* Ruddlesden-Popper phase Ca4Ti3O10, monodomain epitaxial (001) film, misfit strain 0%, P21/c symmetry, a ≤ b in the ideal RP setting, at 0 K and constant strain: LDA (remark: the same calculation in r2SCAN+rVV10 missed its lab check; the Ruddlesden-Popper cell can't hold tilts that may lower it) effective dielectric constant perpendicular to the film plane over a ±1 MV/cm field range 31.6, induced out-of-plane polarisation at a field of 1 MV/cm 2.71 μC/cm², energy stored per unit volume at a through-thickness field of 1 MV/cm 1.36 J/cm³
* perovskite SrZrO3 doped with Bi and K on the Sr site (1 and 1 per 8 formula units, respectively), lowest-energy config. found, stress = 0, SG Pm, pseudocubic a ≤ b ≤ c, single domain, 0 K, const. strain: LDA (remark: not checked against measurements; functionals give different space groups; the cell is polar, so this may be a frozen ferroelectric's response) ε_r along a between E = −1 and +1 MV/cm 69.9, polarization change ΔP along a under an applied field of 1 MV/cm 6.10 μC/cm², energy storage density (ESD) for a field of 1 MV/cm parallel to a 3.63 J/cm³
* perovskite-phase SrHfO3 with 1 lanthanum and 1 sodium co-substituted for strontium in every 8 formula units, lowest-energy config. found, stress = 0, SG Pm, pseudocubic a ≤ b ≤ c, single domain, 0 K, const. strain: PBEsol (remark: not checked against measurements) large-signal ε_r (E ∥ b, ±1 MV/cm) 30.2, change in b-axis polarization from 0 to 1 MV/cm, for the stiffer sign of the field 2.57 μC/cm², energy storage density at 1 MV/cm along b, in the stiffer direction 1.28 J/cm³, P_ind along b at 1 MV/cm (softer field polarity) 2.59 μC/cm², b-axis energy storage density (ESD) at 1 MV/cm in the softer sense 1.30 J/cm³
* rocksalt CaO with 8 Ca replaced by Be in a supercell of 16 formula units, constant-strain, single-domain values at 0 K for one stress-free quasirandom P1 structure, pseudocubic axes ordered a ≤ b ≤ c: r²SCAN+rVV10 with PBEsol's Born charges and ε∞ (remark: not checked against measurements; the rock-salt cell is probably only metastable; the rock-salt cell is partly reconstructed) c-axis large-signal dielectric constant κ for a ±1 MV/cm field swing 11.4, P_ind along c (E = 1 MV/cm) 0.92 μC/cm², energy stored per unit volume in a 1 MV/cm field parallel to c 0.46 J/cm³
* a (001) superlattice of perovskite SrTiO3 and CaTiO3, 1 and 3 cation planes in turn, stress-free, space group Pmc21, pseudocubic axes a ≤ b, single domain at 0 K and fixed strain: PBEsol (remark: the same calculation in r2SCAN+rVV10 missed its lab check; omits the quantum motion that keeps real SrTiO3 non-polar) effective dielectric permittivity across the layers for a field swing of ±1 MV/cm 198, out-of-plane polarisation induced by a field of 1 MV/cm 17.47 μC/cm², dielectric energy density under a field of 1 MV/cm applied normal to the layers 6.12 J/cm³
* K/Ta co-substituted Sr5Ti4O13 (Ruddlesden-Popper phase, 2 K replacing Sr and 2 Ta replacing Ti in 2 f.u.), lowest-energy arrangement found, stress-free relaxation, SG C2, a ≤ b per the ideal Ruddlesden-Popper cell, single domain at 0 K with strain fixed: r²SCAN+rVV10 with PBEsol's Born charges and ε∞ (remark: this method missed its lab check; the cell is polar, so this may be a frozen ferroelectric's response) large-signal ε_r (E ∥ b, ±1 MV/cm) 118, ΔP_b from 0 to 1 MV/cm (E ∥ b) 10.34 μC/cm², b-axis energy storage density (ESD) at 1 MV/cm 4.21 J/cm³
* anatase polymorph of TiO2 with 3 P and 1 Li incorporated substitutionally at Ti sites for every 16 formula units, lowest-energy arrangement identified, zero stress, space group P1, ideal anatase setting with a ≤ b, monodomain, clamped (constant-strain) response at 0 K: r²SCAN+rVV10 with PBEsol's Born charges and ε∞ (remark: this method missed its lab check) ε_r along a between E = −1 and +1 MV/cm 31.3, polarization change ΔP along a under 1 MV/cm applied in the dielectrically stiffer sense 2.66 μC/cm², W_st (1 MV/cm, E ∥ a, stiffer sense) 1.31 J/cm³, induced dipole moment per unit volume along a at 1 MV/cm (softer bias polarity) 2.72 μC/cm², a-axis stored energy density U at 1 MV/cm for the softer polarity 1.35 J/cm³
* perovskite SrTiO3 with 6 Sr replaced by Ca and 6 Ti by Zr in a supercell of 8 formula units, constant-strain, single-domain values at 0 K for one stress-free quasirandom P1 structure, pseudocubic axes ordered a ≤ b ≤ c: PBEsol (remark: not checked against measurements; the perovskite cell's tilts and polarity may come from its cation order; the cell is polar, so this may be a frozen ferroelectric's response; omits the quantum motion that keeps real SrTiO3 non-polar) ε_r along a between E = −1 and +1 MV/cm 76.7, polarization change ΔP along a under 1 MV/cm applied in the dielectrically stiffer sense 5.91 μC/cm², W_st (1 MV/cm, E ∥ a, stiffer sense) 2.79 J/cm³, induced dipole moment per unit volume along a at 1 MV/cm (softer bias polarity) 7.50 μC/cm², a-axis stored energy density U at 1 MV/cm for the softer polarity 3.76 J/cm³
* anatase TiO2 with 1 W for Ti and 2 N for O in 16 formula units, lowest arrangement found, stress-free, space group Pm, the ideal anatase cell's axes a ≤ b, single domain at 0 K and fixed strain: LDA (remark: the same calculation in r2SCAN+rVV10 missed its lab check) large-signal ε_r (E ∥ b, ±1 MV/cm) 56.8, change in b-axis polarization from 0 to 1 MV/cm, for the stiffer sign of the field 4.93 μC/cm², energy storage density at 1 MV/cm along b, in the stiffer direction 2.46 J/cm³, P_ind along b at 1 MV/cm (softer field polarity) 4.96 μC/cm², b-axis energy storage density (ESD) at 1 MV/cm in the softer sense 2.48 J/cm³
* superlattice of alternating (100) layers of anatase TiO2 and GeO2, 3 and 1 cation planes in turn, stress-free, space group Pmma, the ideal anatase cell's axes, single domain at 0 K and fixed strain: r²SCAN+rVV10 with PBEsol's Born charges and ε∞ (remark: this method missed its lab check) effective dielectric permittivity across the layers for a field swing of ±1 MV/cm 31.9, out-of-plane polarisation induced by a field of 1 MV/cm 2.74 μC/cm², dielectric energy density under a field of 1 MV/cm applied normal to the layers 1.37 J/cm³
* Ca-substituted SrZrO3 perovskite (1 Ca replacing Zr, 1 O vacancy, 8-f.u. cell), most favorable arrangement found, cell and ions relaxed, space group P1, pseudo-cubic axes with a ≤ b ≤ c, monodomain fixed-strain response at 0 K: PBEsol (remark: not checked against measurements; the cell is polar, so this may be a frozen ferroelectric's response) ε_r along a between E = −1 and +1 MV/cm 43.4, polarization change ΔP along a under 1 MV/cm applied in the dielectrically stiffer sense 3.58 μC/cm², W_st (1 MV/cm, E ∥ a, stiffer sense) 1.73 J/cm³, induced dipole moment per unit volume along a at 1 MV/cm (softer bias polarity) 3.93 μC/cm², a-axis stored energy density U at 1 MV/cm for the softer polarity 1.97 J/cm³
* perovskite BaTiO3 with 4 Ba replaced by Nd and 4 Ti by Al in a supercell of 8 formula units, one SQS, relaxed to zero stress, SG Cc, axes pseudocubic with a ≤ b ≤ c, single-domain state at 0 K, constant-strain: LDA (remark: the same calculation in r2SCAN+rVV10 missed its lab check) c-axis large-signal dielectric constant κ for a ±1 MV/cm field swing 55.7, P_ind (1 MV/cm, c axis, stiffer polarity) 4.64 μC/cm², charged energy density at 1 MV/cm along c, in the less polarisable sense 2.27 J/cm³, polarization change ΔP from 0 to 1 MV/cm along the softer of the ±c directions 5.05 μC/cm², volumetric energy density stored on charging to 1 MV/cm along c with the softer bias polarity 2.53 J/cm³
* zinc-doped TiO2 in the rutile phase (1 Zn replacing Ti, 1 Zn interstitial, 8-f.u. cell), lowest in energy of the configurations sampled, zero-stress P1 structure, undistorted rutile axes a ≤ b, monodomain at 0 K with strain held fixed: r²SCAN+rVV10 with PBEsol's Born charges and ε∞ (remark: this method missed its lab check; functionals give different forms of the rutile cell; functionals disagree on whether it's polar; seems to include a switch that may be irreversible; the cell is polar, so this may be a frozen ferroelectric's response; undoped rutile TiO2 comes out much too soft) c-axis large-signal dielectric constant κ for a ±1 MV/cm field swing 178, P_ind (1 MV/cm, c axis, stiffer polarity) 8.40 μC/cm², charged energy density at 1 MV/cm along c, in the less polarisable sense 3.97 J/cm³, polarization change ΔP from 0 to 1 MV/cm along the softer of the ±c directions 22.95 μC/cm², volumetric energy density stored on charging to 1 MV/cm along c with the softer bias polarity 7.68 J/cm³
* rock-salt MgO with 1 Al for Mg and 1 Li for Mg in 16 formula units, lowest arrangement found, stress-free, space group I4/mmm, pseudocubic axes a ≤ b ≤ c, single domain at 0 K and fixed strain: r²SCAN+rVV10 with PBEsol's Born charges and ε∞ (remark: not checked against measurements; r2SCAN+rVV10 misses the rise in permittivity seen in real (Be,Mg)O films) large-signal ε_r (E ∥ b, ±1 MV/cm) 10.1, ΔP_b from 0 to 1 MV/cm (E ∥ b) 0.81 μC/cm², b-axis energy storage density (ESD) at 1 MV/cm 0.40 J/cm³
* 8-formula-unit perovskite SrHfO3 cell containing 2 K substituted for Sr and 1 vacant O site, lowest-energy config. found, stress = 0, SG Pm, pseudocubic a ≤ b ≤ c, single domain, 0 K, const. strain: PBEsol (remark: not checked against measurements) ε_r along a between E = −1 and +1 MV/cm 29.9, polarization change ΔP along a under 1 MV/cm applied in the dielectrically stiffer sense 2.52 μC/cm², W_st (1 MV/cm, E ∥ a, stiffer sense) 1.25 J/cm³, induced dipole moment per unit volume along a at 1 MV/cm (softer bias polarity) 2.59 μC/cm², a-axis stored energy density U at 1 MV/cm for the softer polarity 1.30 J/cm³
* perovskite (SrHfO3)_8 containing 1 substitutional Cd at Sr positions, T = 0 K, single domain, constant-strain conditions, stress-free P-4m2 geometry, pseudo-cubic c ≥ b ≥ a: r²SCAN+rVV10 with PBEsol's Born charges and ε∞ (remark: not checked against measurements) c-axis large-signal dielectric constant κ for a ±1 MV/cm field swing 35.5, P_ind along c (E = 1 MV/cm) 3.06 μC/cm², energy stored per unit volume in a 1 MV/cm field parallel to c 1.54 J/cm³
* periodic (100) heterostructure of rutile-structured TiO2 and SnO2, alternating 7 and 1 cation planes, relaxed to zero stress, space group P2/m, ideal rutile axes, single-domain response at constant strain and 0 K: r²SCAN+rVV10 with PBEsol's Born charges and ε∞ (remark: this method missed its lab check; the rutile cell can't hold a distortion that may lower it; functionals disagree on whether it's polar; undoped rutile TiO2 comes out much too soft) effective dielectric permittivity across the layers for a field swing of ±1 MV/cm 72.7, out-of-plane polarisation induced by a field of 1 MV/cm 6.35 μC/cm², dielectric energy density under a field of 1 MV/cm applied normal to the layers 3.17 J/cm³
* perovskite SrTiO3 with 1 Sr replaced by Bi and 1 Ti by Sc in a supercell of 8 formula units, one quasi-random cell, stress-free, space group R3, pseudocubic axes a ≤ b ≤ c, single domain at 0 K and fixed strain: PBEsol (remark: the same calculation in r2SCAN+rVV10 missed its lab check; the cell is polar, so this may be a frozen ferroelectric's response; omits the quantum motion that keeps real SrTiO3 non-polar) c-axis large-signal dielectric constant κ for a ±1 MV/cm field swing 71.3, P_ind (1 MV/cm, c axis, stiffer polarity) 5.01 μC/cm², charged energy density at 1 MV/cm along c, in the less polarisable sense 2.41 J/cm³, polarization change ΔP from 0 to 1 MV/cm along the softer of the ±c directions 7.43 μC/cm², volumetric energy density stored on charging to 1 MV/cm along c with the softer bias polarity 4.10 J/cm³
* perovskite SrHfO3 with 1 Zn for Hf and 2 La for Sr in 8 formula units, lowest arrangement found, stress-free, space group P1, pseudocubic axes a ≤ b ≤ c, single domain at 0 K and fixed strain: PBEsol (remark: not checked against measurements) ε_r along a between E = −1 and +1 MV/cm 30.1, polarization change ΔP along a under 1 MV/cm applied in the dielectrically stiffer sense 2.57 μC/cm², W_st (1 MV/cm, E ∥ a, stiffer sense) 1.28 J/cm³, induced dipole moment per unit volume along a at 1 MV/cm (softer bias polarity) 2.58 μC/cm², a-axis stored energy density U at 1 MV/cm for the softer polarity 1.30 J/cm³
* perovskite BaZrO3 with 1 Ge for Zr in 8 formula units, stress-free, space group Pm-3m, pseudocubic axes a ≤ b ≤ c, single domain at 0 K and fixed strain: r²SCAN+rVV10 with PBEsol's Born charges and ε∞ (remark: not checked against measurements; its symmetry isn't settled) c-axis large-signal dielectric constant κ for a ±1 MV/cm field swing 47.4, P_ind along c (E = 1 MV/cm) 4.11 μC/cm², energy stored per unit volume in a 1 MV/cm field parallel to c 2.04 J/cm³
* Zn-substituted BaZrO3 perovskite (1 Zn replacing Zr, 1 O vacancy, 8-f.u. cell), Cm symmetry, lowest in energy of the configurations tested, zero-stress cell, axes a_pc ≤ b_pc ≤ c_pc, single domain at constant strain and 0 K: LDA (remark: not checked against measurements; the cell is polar, so this may be a frozen ferroelectric's response) c-axis large-signal dielectric constant κ for a ±1 MV/cm field swing 43.3, P_ind (1 MV/cm, c axis, stiffer polarity) 3.72 μC/cm², charged energy density at 1 MV/cm along c, in the less polarisable sense 1.84 J/cm³, polarization change ΔP from 0 to 1 MV/cm along the softer of the ±c directions 3.77 μC/cm², volumetric energy density stored on charging to 1 MV/cm along c with the softer bias polarity 1.87 J/cm³
* (Ga, V) co-doped rutile TiO2 with 1 Ga and 1 V on Ti sites in 16 formula units, most stable configuration found, fully relaxed cell, monoclinic Cm, parent rutile axes with a ≤ b, monodomain, constant strain, T = 0 K: PBEsol (remark: the same calculation in r2SCAN+rVV10 missed its lab check; the cell is polar, so this may be a frozen ferroelectric's response; undoped rutile TiO2 comes out much too soft) c-axis large-signal dielectric constant κ for a ±1 MV/cm field swing 217, P_ind (1 MV/cm, c axis, stiffer polarity) 17.63 μC/cm², charged energy density at 1 MV/cm along c, in the less polarisable sense 8.34 J/cm³, polarization change ΔP from 0 to 1 MV/cm along the softer of the ±c directions 20.70 μC/cm², volumetric energy density stored on charging to 1 MV/cm along c with the softer bias polarity 8.17 J/cm³
* rock-salt MgO with 4 Al for Mg and 2 Mg vacancies in 16 formula units, lowest arrangement found, stress-free, space group C2/m, pseudocubic axes a ≤ b ≤ c, single domain at 0 K and fixed strain: PBEsol (remark: not checked against measurements; r2SCAN+rVV10 misses the rise in permittivity seen in real (Be,Mg)O films) ε_r along a between E = −1 and +1 MV/cm 32.6, polarization change ΔP along a under an applied field of 1 MV/cm 2.80 μC/cm², energy storage density (ESD) for a field of 1 MV/cm parallel to a 1.36 J/cm³
* perovskite CaTiO3 with 2 Bi for Ca and 1 Ca vacancy in 8 formula units, lowest arrangement found, stress-free, space group Pm, pseudocubic axes a ≤ b ≤ c, single domain at 0 K and fixed strain: LDA (remark: the same calculation in r2SCAN+rVV10 missed its lab check; the perovskite cell's tilts and polarity may come from its cation order; the cell is polar, so this may be a frozen ferroelectric's response; r2SCAN+rVV10 overestimates undoped CaTiO3's permittivity) large-signal ε_r (E ∥ b, ±1 MV/cm) 121, change in b-axis polarization from 0 to 1 MV/cm, for the stiffer sign of the field 10.50 μC/cm², energy storage density at 1 MV/cm along b, in the stiffer direction 4.74 J/cm³, P_ind along b at 1 MV/cm (softer field polarity) 10.67 μC/cm², b-axis energy storage density (ESD) at 1 MV/cm in the softer sense 4.84 J/cm³